First-principles data

Al6CuNi2Rh3 [C2/m], Pd_Rh center (site 1 of 2), sublattice concentration 1/9
functional: DFT (PBEsol)
substitution energy E_sub: 0.37 eV

Nb5Ta3As3P5 [P1], S_P center (next to 6 Nb), sublattice concentration 1/10
functional: DFT (r2SCAN)
substitution energy E_sub: -0.21 eV

RuMo2Se4 [P-1], S_Se center (site 4 of 4), sublattice concentration 1/16
functional: DFT (PBEsol)
substitution energy E_sub: -0.37 eV

Sn4ZnRh2 [R-3m], Cu_Zn center, sublattice concentration 1/4
functional: hybrid DFT (HSE06)
substitution energy E_sub: 0.22 eV

Sr8MgIn2 [Immm], Al substituting for In, 1 in 6
functional: DFT (r2SCAN)
substitution energy E_sub: 0.95 eV

SnPt9Zr2 [P4/mmm], Cu_Pt center (site 2 of 4), sublattice concentration 1/18
functional: BEEF-vdW
remark: doubtful: it includes the strain energy of another functional's geometry
substitution energy E_sub: 1.06 eV

zincblende SiGe, Cu_Si center, sublattice concentration 1/27
functional: SevenNet-0 (machine-learned potential)
substitution energy E_sub: 1.02 eV

Ga3In5P6Sb2 [Fmm2], Mg_In center (next to 4 P), sublattice concentration 1/10
functional: PET-MAD-S 1.6+D3(BJ) (machine-learned potential)
substitution energy E_sub: -0.46 eV